W (110), bare, reaction Hf(NMe2)4 → Hf(NMe2)3* + NMe2* (Hf(NMe2)4 = tetrakis(dimethylamido)hafnium) at a full inhibitor layer of tris(dimethylamino)(methyl)silane (bound by SiMe(NMe2)3 → SiC5H15N2* + C2H6N*; 1.3 per nm²), 1.48 nm² supercell by r²SCAN+rVV10 (remark: the inhibitors move aside, over an unknown barrier) → q_Bader of the reacting W atom at the transition state 0.28 e, q_Bader of the reacting Hf atom at the transition state 2.37 e, q_Bader of the reacting N atom at the transition state -1.21 e
hydroxylated monoclinic HfO2(-111) slab with a terminal OH density of 2.3 nm⁻² and a bridging OH density of 2.3 nm⁻², reaction O-[C3H9Si]* + HfCl4 → O-HfCl3* + [C3H9Si]Cl at a full inhibitor layer of (dimethylamino)trimethylsilane (bound by SiMe3(NMe2) + H* → SiC3H9* + C2H7N; 3.1 per nm²), 1.31 nm² periodic slab, gas held at 10 Pa by transition-state theory on r²SCAN+rVV10 (remark: not checked against measurements; a higher saddle may lie on the way; with estimated vibrations) → lg(r_net / s⁻¹) per site, competing pathways excluded, T = 150 °C -26.7, lg(r_net / s⁻¹) per site, competing pathways excluded, T = 250 °C -21.9, lg(r_net / s⁻¹) per site, competing pathways excluded, T = 350 °C -18.6
clean (100) surface of TiN, reaction C4H7O2* + H2 → nPrCOOH + H* at a full inhibitor layer of butanoic acid (bound by nPrCOOH → C4H7O2* + ½ H2; 5.6 per nm²), 1.78 nm² periodic slab, gas held at 10 Pa by transition-state theory on optB88-vdW//r²SCAN+rVV10 (remark: r2SCAN+rVV10 missed its lab check on layers' densities and losses; other bonds change too) → E_a(from adsorbed state, 250 °C) in the Arrhenius rate law 2.61 eV, log10 of the first-order rate constant for reaction of the adsorbed species, in s⁻¹, at 250 °C -15.1, log10(k_−1/s⁻¹) for the reverse step at 250 °C 3.9, Arrhenius-form activation energy for release of the gaseous product from the surface at 250 °C 1.48 eV, log10 k in s⁻¹ for the product desorption step at 250 °C 5.1, base-10 logarithm of the reactive sticking coefficient, 250 °C -27.2
Pt (111), bare, reaction Ru(tmm)(CO)3 → Ru(tmm)(CO)2* + CO* (Ru(tmm)(CO)3 = tricarbonyl(trimethylenemethane)ruthenium) at a full inhibitor layer of acetic acid (bound by AcOH → C2H3O2* + ½ H2; 7.2 per nm²), 1.67 nm² supercell by optB88-vdW//r²SCAN+rVV10 (remark: not checked against measurements; from a constrained structure, not a true saddle; the inhibitors move aside, over an unknown barrier) → saddle-point energy relative to the isolated reactants 3.24 eV, E_TS − E_IS, with the adsorbed state as initial state (IS) 3.68 eV, ΔE_TS, inhibited minus uninhibited surface, each at its best site 6.27 eV
Ru (0001), bare, tricarbonyl(trimethylenemethane)ruthenium adsorbed on a full inhibitor layer of FC6H4NH2 (bound by FC6H4NH2 → C6H5NF* + ½ H2; 2.5 per nm²), less one molecule per cell,, 1.57 nm² periodic slab, gas held at 10 Pa by transition-state theory on optB88-vdW//r²SCAN+rVV10 (remark: not checked against measurements; it binds more strongly between the inhibitors; with estimated vibrations) → log₁₀ of the equilibrium fractional surface coverage of the undissociated molecule at 250 °C, reactions excluded -11.3
GaN(0001), with OH on three in four of the top Ga atoms and H2O on the rest, reaction O-H* + Hf(NMe2)4 → O-Hf(NMe2)3* + HNMe2 (with further changes of bonds; Hf(NMe2)4 = tetrakis(dimethylamido)hafnium), 1.05 nm² cell, gas at 10 Pa by transition-state theory on HSE06-D3(BJ)//r²SCAN+rVV10 (remark: r2SCAN+rVV10 missed its lab check on sticking probabilities; a lower path may exist; a lower, reacted state exists; other bonds change too; the polar slab has an unscreened field; the slab has a lower form) → log10(k_−1/s⁻¹) for the reverse step at 250 °C -0.3
amorphous SiO2 surface with an OH density of 4.1 nm⁻², reaction Mo(MeCp)(CO)2(NO) → Mo(MeCp)(CO)(NO)* + CO (Mo(MeCp)(CO)2(NO) = dicarbonyl(methylcyclopentadienyl)(nitrosyl)molybdenum) at a full inhibitor layer of (dimethylamino)trimethylsilane (bound by SiMe3(NMe2) + H* → SiC3H9* + C2H7N; 2.8 per nm²), 1.45 nm² supercell by rev-vdW-DF2//r²SCAN+rVV10 (remark: not checked against measurements; one patch of a glass that a learned potential made; the slab has a lower form) → saddle-point energy relative to the isolated reactants 2.17 eV, E_TS − E_IS, with the adsorbed state as initial state (IS) 2.67 eV, ΔE_TS, inhibited minus uninhibited surface, each at its best site 1.27 eV, adsorbed-product state energy with respect to the isolated reactants 1.76 eV, net reaction energy with reactants and products at infinite separation 1.88 eV
amorphous Al2O3 surface with an OH density of 7.2 nm⁻², reaction O-[C5H10F3Si]* + MoO2Cl2 → O-MoOCl2(O[C5H10F3Si])* at a full inhibitor layer of (dimethylamino)dimethyl(3,3,3-trifluoropropyl)silane (bound by SiMe2(C2H4CF3)(NMe2) + H* → SiC5H10F3* + C2H7N; 1.8 per nm²), 1.11 nm² periodic slab, gas held at 10 Pa by transition-state theory on rev-vdW-DF2//r²SCAN+rVV10 (remark: not checked against measurements; one patch of a glass that a learned potential made; the slab has a lower form; with estimated vibrations) → log10 of the first-order rate constant for reaction of the adsorbed species, in s⁻¹, at 400 °C 2.2
Cu (111), bare, reaction [C4H9S]* + TiI4 → I* + [C4H9S]TiI3 at a full inhibitor layer of butanethiol (bound by BuSH → C4H9S* + ½ H2; 6.1 per nm²), 1.48 nm² periodic slab, gas held at 10 Pa by transition-state theory on optB88-vdW//r²SCAN+rVV10 (remark: not checked against measurements; a higher saddle may lie on the way; an inhibitor lifts off the surface, over an unknown barrier; from a constrained structure, not a true saddle; includes a rearrangement of the surface; the separated products may be too high; the top may be a constrained point on the way into the layer; with estimated vibrations) → lg(r_net / s⁻¹) per site, competing pathways excluded, T = 250 °C -15.0, lg(r_net / s⁻¹) per site, competing pathways excluded, T = 400 °C -11.8, lg(r_net / s⁻¹) per site, competing pathways excluded, T = 550 °C -9.7